Calculated properties

isolated Au_ad on Cu(111) (biaxial tension, ε = 1.5%) by r2SCAN+rVV10 → nearest Cu neighbor distance in the transition-state geometry of the most favorable hop 2.44 Å, adatom z coordinate at the saddle point of the easiest hop, with the clean surface's topmost atom at z = 0 1.96 Å, atoms-in-molecules (AIM) charge at the saddle point of the minimum-barrier hop -0.34 e, adatom local spin magnetic moment, magnitude, by Hirshfeld analysis at the saddle of the minimum-barrier hop 0.00 μB
amorphous TiO2 with 4.1 OH per nm², reaction MoO2(acac)2 → MoO2(acac)* + acac* (MoO2(acac)2 = bis(acetylacetonato)dioxomolybdenum), 1.46 nm² cell by ωB97M-V//r2SCAN+rVV10 (remark: not checked against measurements; one patch of a glass that a learned potential made) → E(adsorbed products) − E(separated reactants) -2.11 eV
free pair of neutral tin and tungsten atoms, lowest electronic state found, head-on collision, by centre-of-mass energy by scalar-relativistic ωB97M-V (remark: not checked against measurements) → distance of closest approach at 300 eV 0.986 Å, distance of closest approach at 1000 eV 0.741 Å, distance of closest approach at 3000 eV 0.546 Å
bare TiN(100), reaction Ru(tmm)(CO)3 → Ru(tmm)(CO)2* + CO* (Ru(tmm)(CO)3 = tricarbonyl(trimethylenemethane)ruthenium) at a full inhibitor layer of trimethoxy(propyl)silane (bound by Si(nPr)(OMe)3 → SiC5H13O2* + CH3O*; 1.7 per nm²), 1.78 nm² cell, gas at 10 Pa by transition-state theory on r2SCAN+rVV10 (remark: not checked against measurements; its electronic state is in doubt; no saddle was found; the products lie above the transition state; with estimated vibrations) → log10 of the forward turnover frequency in s⁻¹ at 250 °C, neglecting the reverse reaction -2.5
amorphous InGaZnO₄ capped with amorphous SiO₂, O atom (bonded to 2 Si at 1.59 to 1.63 Å with an angle of 158°; 2.9 Å from the defect's centre; 1.8 Å into the amorphous SiO2 from the interface) at an O vacancy with added Cl (charge +1; 0.6 Å into the amorphous InGaZnO4 from the interface) in a stack by r2SCAN ΔSCF on HSE06 geometries (remark: atoms' shifts narrowly missed their lab check; one small model of the interface; includes a wider rearrangement of the stack) → O 1s binding energy shift with respect to the same atom without the defect 0.53 eV
gaseous MnF4, name: manganese tetrafluoride by B2GP-PLYP-D3(BJ)//ωB97X-D3(BJ) (remark: not checked against measurements; spin-contaminated) → ionization energy (adiabatic) 12.00 eV, first VDE of the corresponding monoanion 7.05 eV
Al₀.₇₅Sc₀.₂₅N, layered hexagonal, buckling suppressed by constraint, Zr dopant on 6.25% and compensating V_cation on 2.08% of cation sites, stress-free, one quasi-random Al32Sc12Zr3N48 cell by HSE06 on r2SCAN+rVV10 geometries (remark: not checked against measurements) → VBM position with the wurtzite VBM as zero, anion-aligned 0.54 eV, conduction band minimum relative to that of the wurtzite phase, anion-aligned -0.21 eV
Si atom occupying an Ta site in amorphous TaN, mean over sites by r2SCAN meta-GGA (remark: not checked against measurements; a learned potential made the glass; some hops don't start from their lowest state; sites were chosen for an easy hop of the host's atom) → impurity–vacancy binding energy with a neighboring V_Ta (positive values mean attraction) 0.28 eV, migration barrier into a neighboring Ta vacancy 0.56 eV, Q − Q_self for the vacancy hop, with Ta as the self-diffusing atom (barrier difference less binding) -1.32 eV
gaseous BiMe2Br by PBE0-D3(BJ) → Bi-L bond length (L bound through C) 2.241 Å, Bi-L bond length (L bound through Br) 2.612 Å, q(Bi) of the central atom, IAO 0.83 e, atoms-in-molecules (AIM) charge of the central Bi atom 1.09 e
nitrogen vacancy located in the (101̄0) 180° domain wall of wurtzite-structure GaN, the zigzag inversion boundary IDB*, charge +3, one defect per 99 Å² of wall, wall moving held flat by r2SCAN+rVV10 (remark: not checked against measurements) → intrinsic domain-wall motion barrier (no defect) for the same wall area 3.439 eV
alpha-Al₂O₃, ruthenium-for-aluminum substitution (RuAl), charge -1, no free-carrier scattering, 1e20 defects/cm³, averaged over directions by HSE06 (partly with r2SCAN force constants) + T-matrix and Boltzmann transport (remark: the same calculation in r2SCAN missed its lab check on dopants that give free carriers) → lattice thermal conductivity at 300 K with defect scattering from the mass difference only 29.8 W/m·K
Ru atom occupying an W site in amorphous WSi₂, mean over sites by r2SCAN meta-GGA (remark: a learned potential made the glass) → Bader charge of Ru -0.88 e, Bader region volume of the Ru atom 16.9 Å^3, magnetic moment of Ru 0.0 μB, nearest-neighbor distance of Ru 2.37 Å
(109)[010] symmetric tilt boundary of C11b-MoSi₂ by RPBE (remark: not checked against measurements) → work of separation of the interface 3.13 J/m²
single N-for-O substitution in amorphous-phase InGaZnO₄, Fermi level at the conduction band minimum, against ½N2 and ½O2 by HISS (remark: a learned potential made the glass; not checked against measurements, and a related check on crystals missed; a single hole may be bound too weakly) → σ of the defect formation energy E^f over all sampled sites for q = 0 0.24 eV
bare Ru(0001) surface, ordered monolayer of the carboxylic acid C13H26O2 (R-COOH → RCOO* + ½ H2, R = dodecyl), 4.54 molecules per nm², 2 per cell by r2SCAN+rVV10 on rev-vdW-DF2 geometries (remark: not checked against measurements) → reaction energy per molecule relative to the uncoated surface and gas-phase molecules (negative = favorable) -2.52 eV, work function Φ of the uncoated substrate 5.16 eV
amorphous oxide with a metal composition of In:Ga:Zn = 1:3:2, Zn atom (bonded to 4 O at 1.92 to 2.03 Å), defect-free, quenched sample 7 by r2SCAN with semicore states (remark: such values missed their lab check; a learned potential made the glass) → ⁶⁷Zn NMR quadrupolar coupling parameter C_Q 24.8 MHz
atomic H adsorbed on Rh(111) precovered with 1.9 (Cp) per nm², 1.57 nm² cell by r2SCAN+rVV10//rev-vdW-DF2 (remark: the same calculation in rev-vdW-DF2 missed its lab check on clean surfaces; the slab's lower magnetic state isn't used) → energy of formation from H₂(g) -0.61 eV
molybdenum (110) surface with an ordered (2×1) oxygen adlayer in three-fold hollows at half-monolayer coverage, reaction RuO4 → RuO3* + O*, 1.12 nm² cell by rev-vdW-DF2//r2SCAN+rVV10 (remark: r2SCAN+rVV10 missed its lab check on barriers; a higher saddle may lie on the way; includes a rearrangement of the surface; other bonds change too; the adsorbed molecule has a nearly broken bond) → surface reaction barrier starting from the adsorbed state 0.40 eV
Br atom loss from gaseous CFCl₂Br to form CFCl₂ by ωB97M-V//ωB97X-D3(BJ) (remark: not checked against measurements) → bond cleavage energy at 0 K 2.48 eV
TaFeP (Pnma), r2SCAN structure, axes b < a < c by PBEsol + Boltzmann transport with a constant relaxation time (remark: the same calculation in r2SCAN missed its lab check on Hall coefficients for a constant mean free path) → ordinary Hall coefficient R0 at 295 K in a weak field parallel to a (negative for electron-like carriers) -8.77 ×10⁻¹⁰ m³/C, weak-field ordinary Hall coefficient at 295 K with the magnetic field along the b axis -0.510 ×10⁻¹⁰ m³/C, low-field ordinary Hall coeff. (295 K, B ∥ c, n-type negative) -15.2 ×10⁻¹⁰ m³/C, directionally averaged low-field Hall coefficient R0 at T = 295 K -8.17 ×10⁻¹⁰ m³/C
polar orthorhombic (Pca21) HfO₂ with Al on 6.25% of the cation sites and compensating vacancies on 1.56% of the O sites, (001) film at +1% biaxial strain, one quasi-random Hf30Al2O63 cell, single domain, axis 1 the long one and 3 along the polarization as counted from fluorite by r2SCAN+rVV10 (remark: not checked against measurements) → elastic constant C44 79 GPa, elastic constant C55 60 GPa, elastic constant C66 98 GPa
0°-aligned MoS₂ bilayer undergoing interlayer slip from AbA-BcB to AbA-CaC stacking, under a vertical pressure of 2 GPa, sites lettered from the bottom, anions in capitals by rev-vdW-DF2 (remark: not checked against measurements; sensitive to the choice of valence shells) → energy per unit length of a shear soliton (FK model) 1.263 eV/nm, tensile domain-wall energy per unit length in the FK model 2.041 eV/nm, domain wall width w_tensile (FK model) 4.69 nm
gaseous [Y(NH2)3]2 by PBE0-D3(BJ) → permanent dipole moment 0.02 D, HOMO energy, E_HOMO -6.15 eV, calculated ε_LUMO − ε_HOMO 5.26 eV, E_ZPVE 394.4 kJ/mol, S°_298 499 J/(mol K), harmonic frequency of the mode with the highest IR intensity 635 cm-1
octafluorocyclobutane adsorbed on bare NiSi(010), in the setting Pnma, whose b is the shortest axis, coverage 0.89 per nm², intact by r2SCAN+rVV10 (remark: the thin slab distorts; the surface is metastable, as it has a lower form; at best metastable, as a reacted form is lower in r2SCAN+rVV10) → shortest adsorbate-surface F(ads)···Ni(surf) contact (non-bonded) 3.19 Å, largest C-F bond length change, adsorbed minus free molecule 0.010 Å